[HISS] InGaZnO4 (P2/m, #10), Mg_Zn–N_O, ordered cation arrangement, O site bonded to 2 Ga and 2 Zn at 2.03 Å on average, net magnetization 1 μB (q = 0), 0 μB (q = -1) (remark: the pair isn't bound at some charges; such barriers missed their lab check, and real ones can be far lower): classical barrier to electron trapping by the defect in charge state 0, from configuration-coordinate curves = 0.00 eV, electron capture barrier from Marcus theory (initial charge state 0) = 0.00 eV, classical hole capture barrier at charge -1 from the configuration coordinate diagram = 0.48 eV, Eb (Marcus), hole capture, q = -1 = 0.36 eV
[TASK on r²SCAN geometries] GaSb (space group F-43m) doped with Si to 1.1×10²¹ cm⁻³ (6.25% substitution of Sb), neutral dopants in a periodic supercell, lattice constants fixed at the undoped r2SCAN+rVV10 values, without SOC (remark: not checked against measurements): depth of the Fermi level below the VBM (pristine host, same hole density, compensating jellium) = 0.413 eV
[r²SCAN+rVV10] 2-atom Sn cluster supported on H-covered Ru(0001) (one full layer of H, all in fcc hollows) (remark: this method missed its lab check; reactions weren't searched for, so a lower one may exist): energy difference E(surface bonds broken) − E(lowest intact form) = 0.27 eV
[transition-state theory on rev-vdW-DF2//r²SCAN+rVV10] bare Re(0001), reaction N2H4 → NH2* + NH2* (dissociative adsorption), 1.05 nm² cell (remark: r2SCAN+rVV10 missed its lab check on barriers): log10 k_ads→TS (k in s⁻¹) at 100 °C = 10.0, log10 k_ads→TS (k in s⁻¹) at 200 °C = 10.6, log10 k_ads→TS (k in s⁻¹) at 300 °C = 11.1, log10 k_ads→TS (k in s⁻¹) at 400 °C = 11.4
[RPBE//rev-vdW-DF2] HCOOH(ads) → COOH(ads) + H(ads) on Mo(321) at a Br precoverage of 6.3 nm⁻², A = 1.11 nm² (remark: not checked against measurements): reaction energy relative to isolated adsorbed species, without coadsorbate interactions = -0.73 eV
[RPBE] molybdenite (MoS2) (P63/mmc, #194), P_S–V_Mo, 2H polytype, at the measured lattice, charge -3, C1 but nearly Cs symmetry, local vibrational mode: the 2nd highest of 2, in a phonon gap (remark: its lab check passed, but had no case like this; the structure may be metastable in r2SCAN): ν_harm = 261 cm-1
[HSE06] rutile (TiO2), point defect Os_Ti, charge 0, spin 1, about D2h symmetry, nucleus: Ti with 6 O at 1.92 to 1.97 Å, 3.59 Å from the atom with the most spin, mean of 4 alike (remark: not checked against measurements): CQ(⁴⁷Ti) = -14.2 MHz, ηQ = 0.30
[rev-vdW-DF2] clean Co(0001) single-crystal surface, ordered monolayer of the carboxylic acid C7H5F9O2 (R-COOH → RCOO* + ½ H2, R = 1H,1H,2H,2H-perfluorohexyl), surface density 2.72 molecules per nm², 1 in each cell (remark: this kind of calculation missed its lab check; such tilts were far too large): chain tilt with respect to the substrate normal = 56 °
[r2SCAN] HfN (Fm-3m, #225), Cl bound to the Hf vacancy, Cl coordination: 6 N + 4 Hf: shortest Cl-N interatomic distance = 2.32 angstrom, shortest Cl-Hf interatomic distance = 2.72 angstrom, Cl offset from the closest perfect-lattice Hf position (a vacancy) = 0.46 angstrom
[HSE06] Zn_Si defect near the interface between amorphous SiO2 and the amorphous InGaZnO4 beneath it, z = 2.1 Å into a-SiO2 (z = 0 at interface 2), bonding neighbors: 4 O (remark: one site in one model; includes a wider rearrangement of the stack; involves a charge at which the stack's own anions bond to each other; not converged with the cell's size; this method missed its lab check; includes rebonding): configuration-coordinate difference ΔQ between the 0 and -2 charge states = 30.7 amu^½ Å
[r2SCAN] single B atom inserted into amorphous TiN, in one cell, at the highest saddle of the easiest endless path, with nearby atoms N 1.37, Ti 2.05, Ti 2.07, Ti 2.14 Å away (remark: a learned potential made the glass): imaginary wavenumber of B with the host held fixed, lowest of its three modes = 50 cm-1, B vibrational frequency (host atoms fixed, middle of three modes) = 799 cm-1, B vibrational frequency (frozen host, highest of three modes) = 1060 cm-1
[HSE06] zinc blende BP (F-43m, #216), point defect Nb_B, chemical potentials referenced to the elemental phases (remark: a hybrid suits this metal reservoir poorly; not checked against measurements): formation energy ΔEf with the Fermi level at the center of the bandgap = 5.21 eV, equilibrium charge state for a mid-gap Fermi level = 0.00 e, defect formation energy at the valence band maximum (q = +2) = 4.18 eV, defect formation energy at the valence band maximum (q = +1) = 4.60 eV, defect formation energy at the valence band maximum (q = 0) = 5.21 eV
[r²SCAN+rVV10] amorphous CaMgSi2O6 network, one He atom, deepest energy well in a single cell, centered 2.6 Å from the closest atom of the undisturbed matrix, with a closest contact of 2.63 Å between He and O (remark: not checked against measurements; a learned potential made the glass): solution energy (relative to the free gas, negative if bound) = 0.10 eV, E_sol(with ZPE) − E_sol(without ZPE) = 0.05 eV
[HSE06 ΔSCF on r²SCAN+rVV10 geometries] bare α-Al2O3 (0001) substrate, surface O atom (bonded to 3 Al, and to W of the adsorbate; 0.2 Å below the adsorbate-free surface's top heavy atom; one of 2 alike) beside the adsorbed product of the step WF5* → WF4* + F* (earlier: WF6 dissociates at its bond to F), 0.73 nm⁻² coverage (remark: its lab check passed, but had no case like this; the product may have lower forms): binding energy Eb of the oxygen 1s level with respect to the vacuum level of the surface without adsorbates (calibrated to one measured line) = 537.08 eV, O 1s relative binding energy (substrate line set to zero) = 1.84 eV
[HSE06 on r²SCAN geometries] amorphous Ga-Zn oxide (Ga:Zn = 2:1), Zn atom (bonded to 4 O at 1.88 to 2.22 Å), defect-free, quenched sample 7 (remark: such values missed their lab check; a learned potential made the glass): zinc-67 quadrupolar coupling C_Q = -31.5 MHz
[r²SCAN on HSE06 geometries] baddeleyite (ZrO2), Hf_Zr–Nb_Zr, charge -1, spin 1, about C1 symmetry, nucleus: Hf with 7 O at 2.06 to 2.25 Å, part of the defect, 4.06 Å from the atom with the most spin (remark: hardly checked against measurements for such a metal; the isotropic part lacks core polarization): isotropic hyperfine coupling constant of ¹⁷⁷Hf = 2.50 MHz, dipolar ¹⁷⁷Hf hyperfine coupling constant T (A∥ = a_iso + 2T) = 0.28 MHz
[r2SCAN] amorphous ternary oxide containing indium and gallium in a mole ratio of 1 to 5, O atom (bonded to 3 Ga at 1.86 to 1.97 Å), undefected host, quenched structure no. 8 (remark: such values missed their lab check; a learned potential made the glass): oxygen-17 quadrupolar coupling C_Q = 5.52 MHz, asymmetry parameter η of the electric field gradient tensor = 0.24
[r²SCAN+rVV10] HfO2 (polar orthorhombic Pca2₁) doped with Gd on 6.25% of the cation sublattice and charge-balanced by vacancies on 1.56% of O sites, (111) film, in-plane biaxial strain 0%, a single quasi-random Hf30Gd2O63 configuration, best (lowest) unconstrained path found for reversing P in 32 f.u. (remark: not checked against measurements): energy barrier to polarisation reversal, ΔEb = 48.3 meV per formula unit
[transition-state theory on rev-vdW-DF2//r²SCAN+rVV10] GaAs(110) with Ga-OH and As-H surface groups, one on each top Ga and As atom, reaction O-H* + WF6 → O-WF5* + HF (first ligand exchange), surface supercell of 1.35 nm² (remark: r2SCAN+rVV10 missed its lab check on barriers): common logarithm of the barrier-crossing frequency per free site, in s⁻¹, from the gas at 1 Torr and 100 °C = -0.5, common logarithm of the barrier-crossing frequency per free site, in s⁻¹, from the gas at 1 Torr and 200 °C = -0.4, common logarithm of the barrier-crossing frequency per free site, in s⁻¹, from the gas at 1 Torr and 300 °C = -0.3, common logarithm of the barrier-crossing frequency per free site, in s⁻¹, from the gas at 1 Torr and 400 °C = -0.3, log10 k_ads→TS (k in s⁻¹) at 100 °C = 2.1, log10 k_ads→TS (k in s⁻¹) at 200 °C = 4.5
[r2SCAN] amorphous ternary oxide containing indium and zinc in a mole ratio of 1 to 3, O atom (bonded to 1 In and 3 Zn; 3.09 Å from the defect) at an O vacancy (charge 0; the missing O was bonded to 4 Zn; nearest metals Zn at 1.6 Å, Zn at 1.8 Å, Zn at 1.9 Å, Zn at 2.1 Å and Zn at 3.5 Å) (remark: not checked against measurements; a learned potential made the glass; with the core hole its sign may differ): O 1s binding energy shift in the initial-state approximation, relative to the O mean in the pristine film = 0.03 eV, initial-state O 1s core-level shift (CLS) from the same atom's binding energy in the pristine structure = 0.46 eV
[r²SCAN on HSE06 geometries] rutile SnO2 (P42/mnm, #136), point defect In_Sn, charge 0, spin 1/2, about Cs symmetry, nucleus: Sn with 6 O at 2.04 to 2.07 Å, 4.74 Å from the atom with the most spin (remark: the isotropic part lacks core polarization): isotropic component of the tin-119 hyperfine tensor = 22.3 MHz, anisotropic ¹¹⁹Sn hyperfine coupling constant b (A∥ = a + 2b) = 0.43 MHz
[RPBE//rev-vdW-DF2] the reaction SiBr2I* → SiBr2* + I* on Sc/Si-terminated ScSi(010) (axes c < a < b) (remark: the saddle is mainly another motion than the bond's breaking; further bonds break past the saddle): barrier height from the adsorbed reactant to the transition state = 0.15 eV
[PBEsol] polar orthorhombic (Pca21) ZrO2 with uncompensated vacancies on 3.12% of the O sites, (111) film at +2% biaxial strain, Zr32O62 cell, uniform polarization reversal with the polar and spacer layers swapping roles (remark: the same calculation in r2SCAN+rVV10 missed its lab check; real films switch at far lower fields): forward intrinsic coercive field (maximum-slope estimate from the switching path) = 8.7 MV/cm, intrinsic coercive field for backward switching, from the steepest slope of the energy path = 4.9 MV/cm
[optB88-vdW//rev-vdW-DF2] N2O adsorbed on Ir(111) precovered with 3.1 acac per nm², 1.61 nm² cell, acac: acetylacetonate (remark: the layer has a lower arrangement that the search missed; the search may have missed a lower arrangement of the layer; a rough estimate, and no saddle): energy required to push the molecule through the adsorbed layer, relative to the gas = 0.27 eV
[r²SCAN+rVV10] an O vacancy near the interface of HfO2/SiO2 on Si0.75Ge0.25(001) strained to Si, 2.6 Å into the amorphous SiO2 from interface 1, the upper (001) face of Si0.75Ge0.25 against SiO2, total charge 0, reaction: among the atoms of Si-Si + HF, a step that breaks F-H and forms Hf-O, O-Hf, Si-H and Si-F (remark: one path at one site in one model; a more direct path may be much lower; not checked against measurements): apparent reaction barrier measured from the isolated neutral site and gaseous HF = 0.75 eV
[PBE0-D3(BJ) on r²SCAN+rVV10 geometries] amorphous Hf2Si2O5N2 network, reaction Hf-N + H2 → Hf-H + H-N of one molecule with one Hf-N bond, r(Hf–N) = 2.01 Å, one bond selected for low ETS, attacked Hf CN = 3 (O) + 2 (N), leaving N CN = 4 (Hf), θ(Hf–N–Hf) = 96°/103°/151° to this bond (remark: a learned potential made the glass; the attacked bond doesn't fully break): theoretical Eg(Γ) at the transition state = 4.71 eV, theoretical zone-centre energy gap of the cell at the product geometry = 4.60 eV
[r²SCAN with a full core hole] amorphous indium gallium zinc oxide with an atomic ratio of In:Ga:Zn = 2:3:1, O atom (of a hydroxyl; neighbours Ga at 2.01 Å (which has 5 O), In at 2.18 Å (6 O), In at 2.38 Å (6 O); H at 0.972 Å; 0.97 Å from the defect) at interstitial H (charge +1; as a hydroxyl; nearest metals Ga at 2.5 Å, In at 2.6 Å, In at 2.8 Å, In at 2.8 Å and In at 3.1 Å), smeared by 1 eV, energy axis anchored to the peak position measured for ZnO (remark: such values missed their lab check; a learned potential made the glass): photon energy at which the O K-edge absorption cross section first reaches 0.25 Mb = 533.87 eV, absorption-weighted mean photon energy ⟨E⟩ at the O K edge from 528 to 548 eV = 539.47 eV, energy position of peak 1 of 2 in the O K-edge X-ray absorption near-edge structure = 536.1 eV, E_peak (O K-edge XAS, 2nd of 2 peaks) = 540.8 eV
[r²SCAN+rVV10] bare InP(110), band of the umbrella of CH3 bonded to Si (3 modes per cell) at the reacting site after the step SiMe3(NMe2) → SiMe3* + NMe2*, simulation cell of 1.5 nm² (remark: the product may have lower forms): intensity-weighted band center in the harmonic approximation = 1238 cm-1, harmonic wavenumber after deuteration (H → D) = 978 cm-1
[HSE06 on r²SCAN geometries] amorphous indium gallium zinc oxide with an atomic ratio of In:Ga:Zn = 1:4:1, Ga atom (bonded to 4 O; 3.76 Å from the defect) at interstitial H (charge +1; as a hydroxyl; nearest metals Ga at 2.3 Å, Ga at 2.4 Å, Zn at 2.5 Å, Zn at 2.6 Å and Ga at 3.1 Å) (remark: such values missed their lab check; a learned potential made the glass): C_Q(⁷¹Ga) = 10.3 MHz
[RPBE] Ge diffusion along the Σ11 (113)[1-10] symmetric tilt grain boundary in fcc Cu (remark: the same calculation in r2SCAN missed its lab check): migration barrier of the Ge_Cu–V_Cu complex in the [1-10] direction = 0.37 eV, migration barrier of the Ge_Cu–V_Cu complex in the [33-2] direction = 0.76 eV
[HSE06 on r²SCAN geometries] amorphous In-Zn oxide (In:Zn = 1:5), Zn atom (neighbours O at 1.93, 1.93 and 2.08 Å; nearest metal Zn at 2.47 Å; 2.16 Å from the defect) with the most spin in its sphere at an O vacancy holding one H (charge 0; as H on metal; the missing O was bonded to 1 In and 3 Zn; nearest metals Zn at 1.7 Å, Zn at 2.0 Å, Zn at 2.2 Å, In at 2.7 Å and Zn at 3.2 Å) (remark: not checked against measurements; a learned potential made the glass; the isotropic part lacks core polarization): isotropic part of the ⁶⁷Zn hyperfine interaction = 334 MHz, principal ⁶⁷Zn hyperfine coupling constant of smallest magnitude = 320 MHz, intermediate-magnitude ⁶⁷Zn A-tensor principal component = 321 MHz, principal value of A(⁶⁷Zn) with the largest magnitude = 360 MHz
[transition-state theory on ωB97M-V//r²SCAN+rVV10] clean GaP(110), etch step *Ga + *PH2 + HCl(g) → *Ga-Cl + PH3(g) (HCl turning PH2 into PH3; once the site has reacted with 2 HCl), cell area 1.25 nm² (remark: not checked against measurements; a lower path may exist; the products lie above the transition state; the saddle may be that of another motion): log10 k_ads→TS (s⁻¹) at 25 °C, adsorbed state as reactant = -0.7, log10 k_ads→TS (s⁻¹) at 250 °C, adsorbed state as reactant = 5.2, log10 k_ads→TS (s⁻¹) at 600 °C, adsorbed state as reactant = 8.4